DFT results

| compound | case | functional | remark | additional specific resistance due to the solute [fΩ m²] | ASR (area-specific resistance) [fΩ m²] | mean electron reflectance [%] | area-normalised Landauer conductance, G/A [×10¹⁵ S/m²] |
|---|---|---|---|---|---|---|---|
| B at the Σ17 (410)[001] symmetric tilt grain boundary in fcc Cu | interstitial, 3.79 solute atoms per nm² | PBEsol + Landauer transport | the same calculation in r2SCAN missed its lab check on pure metals' clean boundaries; may not be converged | 0.175 | 0.303 | 25.7 | 0.8464 |